DFT results

According to r2SCAN + SOC, conduction electrons in Bi₂Cu₂O₂TeS (P4mm) (remark: The undoped crystal's own electrons and holes change the coefficient by 10 μV/K or more up to 10¹⁹ per cm³ at 300 K, up to 10²⁰ at 600 K and up to 10²⁰ at 900 K, and the second set's often at heavier doping and lower temperature too. Those values, of which some even have their sign reversed, hang on the gap, and on giving electrons and holes the same relaxation time. r2SCAN usually makes a gap too narrow. HSE06 gives these bands a gap of 0.27 eV) has a maximum power factor per unit relaxation time (PF/τ) at 300 K of 7.0 ×10¹⁰ W/(m K² s), a maximum power factor per unit relaxation time (PF/τ) at 600 K of 22 ×10¹⁰ W/(m K² s) and a maximum power factor per unit relaxation time (PF/τ) at 900 K of 40 ×10¹⁰ W/(m K² s). According to HSE06 + SOC, conduction electrons in ceria (CeO₂) (remark: The electrons are so heavy that they may hop rather than move in bands, which the calculation assumes) has a maximum power factor per unit relaxation time (PF/τ) at 300 K of 29 ×10¹⁰ W/(m K² s), a maximum power factor per unit relaxation time (PF/τ) at 600 K of 28 ×10¹⁰ W/(m K² s) and a maximum power factor per unit relaxation time (PF/τ) at 900 K of 24 ×10¹⁰ W/(m K² s).